{"formula": "polar orthorhombic (Pca21) ZrO2 with La on 3.12% of the cation sites, Ga on 3.12% of the cation sites and compensating vacancies on 1.56% of the O sites", "case": "stress-free, one quasi-random Zr30LaGaO63 cell, uniform polarization reversal through the tetragonal structure", "xc": "DFT-PBEsol", "remark": "the same calculation in r2SCAN+rVV10 missed its lab check; real films switch at far lower fields", "intrinsic coercive field from the path's steepest slope (forward) [MV/cm]": 7.7, "intrinsic coercive field from the path's steepest slope (backward) [MV/cm]": 5.4}
{"formula": "wurtzite ZnO with 25% Be on the cation sublattice", "case": "zero pressure, single Zn36Be12O48 SQS realization, uniform (no nucleation or domain walls) switching through the layered hexagonal structure", "xc": "DFT-r2SCAN", "remark": "the same calculation in r2SCAN+rVV10 missed its lab check; real films switch at far lower fields", "intrinsic coercive field from the path's steepest slope (forward) [MV/cm]": 23.3, "intrinsic coercive field from the path's steepest slope (backward) [MV/cm]": 24.7}
{"formula": "wurtzite GaN with 8.33% B on the cation sublattice", "case": "(0001) film, -1% biaxial strain, Ga44B4N48 SQS cell, homogeneous polarization switching via the h-BN-like structure", "xc": "DFT (LDA)", "remark": "the same calculation in r2SCAN+rVV10 missed its lab check; real films switch at far lower fields", "intrinsic coercive field from the path's steepest slope (forward) [MV/cm]": 43.5, "intrinsic coercive field from the path's steepest slope (backward) [MV/cm]": 44.4}
{"formula": "Ce-substituted Pca2₁ HfO2, 6.25% of cation sites", "case": "(001) film with ε_xx = ε_yy = +2% in the film plane, one Hf30Ce2O64 SQS supercell, homogeneous reversal via space group Pbcm, O atoms traversing the cation planes", "xc": "DFT (LDA)", "remark": "the same calculation in r2SCAN+rVV10 missed its lab check; real films switch at far lower fields", "intrinsic coercive field from the path's steepest slope (forward) [MV/cm]": 16.3, "intrinsic coercive field from the path's steepest slope (backward) [MV/cm]": 16.3}
{"formula": "wurtzite AlN with 16.7% Lu on the cation sublattice", "case": "(0001) film, -1% biaxial strain, Al40Lu8N48 SQS cell, homogeneous polarization switching via the h-BN-like structure", "xc": "DFT (LDA)", "remark": "the same calculation in r2SCAN+rVV10 missed its lab check; real films switch at far lower fields", "intrinsic coercive field from the path's steepest slope (forward) [MV/cm]": 35.0, "intrinsic coercive field from the path's steepest slope (backward) [MV/cm]": 35.0}
{"formula": "HfO2:(In,Ta) in the polar Pca2₁ phase, on 6.25% and 6.25% of cation sites respectively", "case": "zero stress, single Hf28In2Ta2O64 SQS, homogeneous polarization switching via Pbcm, O ions crossing the cation planes", "xc": "DFT (LDA)", "remark": "the same calculation in r2SCAN+rVV10 missed its lab check; real films switch at far lower fields", "intrinsic coercive field from the path's steepest slope (forward) [MV/cm]": 18.0, "intrinsic coercive field from the path's steepest slope (backward) [MV/cm]": 17.9}
{"formula": "Si-substituted Pca2₁ HfO2, 6.25% of cation sites", "case": "(111) film with ε_xx = ε_yy = 0% in the film plane, one Hf30Si2O64 SQS supercell, homogeneous reversal via space group Pbcm, O atoms traversing the cation planes", "xc": "DFT-PBEsol", "remark": "the same calculation in r2SCAN+rVV10 missed its lab check; real films switch at far lower fields", "intrinsic coercive field from the path's steepest slope (forward) [MV/cm]": 20.3, "intrinsic coercive field from the path's steepest slope (backward) [MV/cm]": 21.0}
{"formula": "polar orthorhombic Hf0.5Zr0.5O2 (space group Pca2_1) with 6.25% of the cations replaced by V and 3.12% of the anions replaced by N", "case": "zero stress, single Hf15Zr15V2O62N2 SQS, homogeneous polarization switching via Pbcm, O ions crossing the cation planes", "xc": "r2SCAN+rVV10", "remark": "this method missed its lab check; real films switch at far lower fields", "intrinsic coercive field from the path's steepest slope (forward) [MV/cm]": 14.5, "intrinsic coercive field from the path's steepest slope (backward) [MV/cm]": 14.5}